Calculated properties

compound	space group	system	method	remark	result	measured
Zn5SeTe4	I-4m2	-	GGA-PBEsol	doubtful	mean clamped-ion dielectric constant 8.853; average lattice thermal conductivity at 300 K 12.03 W m⁻¹ K⁻¹; κ_lat ⊥ c at 300 K 13.25 W m⁻¹ K⁻¹; κl,avg (300 K, no isotope scattering) 12.42 W m⁻¹ K⁻¹; directionally averaged long-wavelength refractive index 2.975	-
Br2Cl2Cs2I2Sn	Fmmm, orthorhombic	-	GGA-PBEsol	doubtful	mean clamped-ion dielectric constant 3.843; directionally averaged long-wavelength refractive index 1.960	-
Li2Na2SSe3Zn2	Cm, monoclinic	-	GGA-PBEsol	doubtful	mean clamped-ion dielectric constant 5.537; directionally averaged long-wavelength refractive index 2.353	-
GaInLi2Se4	I-4, tetragonal	at 1.5 GPa	r2SCAN+D4	-	mean clamped-ion dielectric constant 5.394; directionally averaged long-wavelength refractive index 2.322; Δn (ne − no) 0.073	-
BeCd4Se5	I-4, tetragonal	at 2 GPa	GGA-PBEsol	doubtful	mean clamped-ion dielectric constant 7.462; directionally averaged long-wavelength refractive index 2.732	-
Bi3O2S4Sb	Cm, monoclinic	-	r2SCAN+D3(BJ)-ATM	-	mean clamped-ion dielectric constant 9.927; directionally averaged long-wavelength refractive index 3.151	-
HfPRh	F-43m, cubic	-	LDA	doubtful	mean clamped-ion dielectric constant 15.72; directionally averaged long-wavelength refractive index 3.965	-
O3PdSr	P63mc, hexagonal	-	r²SCAN	-	mean clamped-ion dielectric constant 5.268; directionally averaged long-wavelength refractive index 2.295	-
MgAl2HfO6	R3	-	r2SCAN+D3(BJ)-ATM	-	mean clamped-ion dielectric constant 3.538; directionally averaged long-wavelength refractive index 1.881; Δn (ne − no) -0.045	-
BiO5SbSi	Cm, monoclinic	-	r²SCAN	-	mean clamped-ion dielectric constant 4.439; directionally averaged long-wavelength refractive index 2.107	-
zinc blende OSr	-	-	GGA-PBEsol	-	mean clamped-ion dielectric constant 3.436; directionally averaged long-wavelength refractive index 1.854; Δn (ne − no) 0.000	OSr (Fm-3m): electronic permittivity 3.31 (square of refractive index, labelled sodium D line); OSr (rock-salt, Fm-3m): refractive index 1.87 (at 589 nm)
Ag2I4InTl	P2/m, monoclinic	-	GAM	-	mean clamped-ion dielectric constant 6.633; directionally averaged long-wavelength refractive index 2.575	-